First-principles data

α-cristobalite SiO2(101) with a single-silanol density of 4.9 nm⁻², band of the rock of CH3 bonded to Si (mixed with the antisymmetric Si-C stretch of CH3 bonded to Si; the 2nd highest in wavenumber of 3 such; 2 modes per cell) at the reacting site before the step O-SiMe3* + AlMe2(OiPr) → O-AlMe(OiPr)* + SiMe4 (earlier: SiMe3(NMe2) binds at O-H and loses NMe2 as HNMe2), simulation cell of 1.6 nm²
functional: r2SCAN+rVV10
remark: not checked against measurements
infrared band strength per cell for out-of-plane polarisation: 0.1 km/mol